| Formula | Symmetry | Functional | Magnetization M [μB per atom] |
|---|---|---|---|
| Cl2 V1 | Pnnm, No. 58 | r2SCAN+U+rVV10 | 0.00 |
| As2 Cs2 Ga1 K1 | Ibam, No. 72 | rev-vdW-DF2 | 0.00 |
| Bi2 Co1 Fe1 O6 | I4mm, No. 107 | PBE+U | 0.00 |
| Ca1 Co1 Li2 O4 | I-42m, No. 121 | r²SCAN | 0.62 |
| Cl5 Cs1 Hg3 | I4mm, No. 107 | r2SCAN+rVV10 | 0.00 |
| Sr2MnSbO6 | Fm-3m | r²SCAN | 0.40 |
| As1 Li1 Mn2 Te1 | P4/nmm, No. 129 | r2SCAN+rVV10 | 0.00 |
| Cs3PdAuO4 | P1 | r2SCAN+rVV10 | 0.00 |
| Cd1 Na1 Sb1 | P63/mmc, No. 194 | HSEsol | 0.00 |
| Ca1 Ge1 Pt1 | Pnma, No. 62 | r²SCAN | 0.00 |
| Ni5Sb2 | C2/m | GGA-PBE | 0.00 |
| Ag1 Au1 Hf2 In2 | P-4m2, No. 115 | r²SCAN | 0.00 |